Calculated properties

According to DFT (r2SCAN), a (11-20)-oriented surface of indium aluminum arsenide (InAlAs2) in P3m1, No. 156 (8.3 Å film) has a surface energy of 0.58 J/m².
At the r2SCAN+rVV10 level, a (11-20)-oriented surface of V4ZnGeC2 in P-6m2, No. 187 (4.4 Å film) shows a surface energy of 2.78 J/m².
According to PET-OMAD-S (machine-learned potential), a (110)-oriented surface of intermetallic RhSn4 in Ccce, No. 68 (11.1 Å film) has a surface energy of 0.79 J/m².
According to hybrid DFT (HSE06), a (11-20)-oriented surface of tantalum cobalt nickel silicide (TaCo2NiSi5) in P3m1, No. 156 (7.6 Å film) (remark: doubtful: it includes the strain energy of another functional's geometry) has a surface energy of 2.12 J/m².
At the hybrid DFT (HSE06) level, a (110)-oriented surface of intermetallic TaVW4 in P4/mmm, No. 123 (6.7 Å film) (remark: doubtful: it includes the strain energy of another functional's geometry) shows a surface energy of 3.59 J/m².
At the hybrid DFT (HSE06) level, a (100)-oriented surface of Ba2MgS2I2 in I4/mmm, No. 139 (5.0 Å film) shows a surface energy of 0.32 J/m².
According to DFT (PBEsol), a (100)-oriented surface of magnesium selenate in I-4, No. 82 (13.5 Å film) has a surface energy of 0.37 J/m².
According to TM, a (100)-oriented surface of intermetallic ZrAg2 in I4/mmm, No. 139 (8.8 Å film) (remark: doubtful: it includes the strain energy of another functional's geometry) has a surface energy of 1.96 J/m².
According to DFT (PBEsol), the (11-20) surface of MgCd3ZnTe5 in R3m (9.0 Å film) has a surface energy of 0.28 J/m².
According to DFT (PBEsol), the (11-20) surface of Cd4Se3Te in R3m (6.6 Å film) has a surface energy of 0.33 J/m².
At the DFT (r2SCAN) level, a (100)-oriented surface of KNaCdSnS4 in I-4, No. 82 (13.9 Å film) shows a surface energy of 0.33 J/m².
At the HISS level, a (010)-oriented surface of scandium gallium aluminum nitride (Sc2GaAlN4) in C2/m, No. 12 (7.7 Å film) (remark: doubtful: it includes the strain energy of another functional's geometry) shows a surface energy of 2.85 J/m².
At the DFT (r2SCAN) level, a (110)-oriented surface of intermetallic CaAuGa in C2/m, No. 12 (7.8 Å film) shows a surface energy of 1.22 J/m².
According to DFT (PBEsol), a (010)-oriented surface of potassium copper niobium selenide (K2CuNbSe4) in Fddd, No. 70 (13.4 Å film) has a surface energy of 0.22 J/m².
According to SOGGA, a (11-20)-oriented surface of intermetallic Sc4Au3In in R-3m, No. 166 (12.0 Å film) (remark: doubtful: it includes the strain energy of another functional's geometry) has a surface energy of 1.29 J/m².
At the hybrid DFT (HSE06) level, a (010)-oriented surface of germanium monoselenide in Imm2, No. 44 (15.8 Å film) shows a surface energy of 0.15 J/m².